First-principles data

formula; case; method; remark; q(EF = E_VBM), 4H-SiC [e]; most stable charge state when EF lies at the CBM of 4H-SiC [e]
H_i near SiO2/4H-SiC on the polar (0001) and (0001̄) faces (model 3); 1.7 Å into the 4H-SiC from interface 1, the Si face, (0001), of 4H-SiC against SiO2, bonded to 1 C at charge +1, bonded to 3 Si at charge -1; HSE06; "one site in one model; shallow levels aren't counted"; 1; -1